Calculated properties

1. KInGe (P4/nmm): r2SCAN 4s-projected electron count per Ge site in the occupied bands 1.5, occupied Ge 4s band centre relative to E_F -7.72 eV, 4p-projected electron count per Ge site in the occupied bands 3.1, occupied Ge 4p band centre relative to E_F -2.09 eV
2. Tl3NdAc2Te6 (C2/m): r2SCAN+rVV10 (remark: 4f levels left out) E above hull 20 meV/atom, density 7.12 g/cm³, DFT+SOC formation energy -1.255 eV atom⁻¹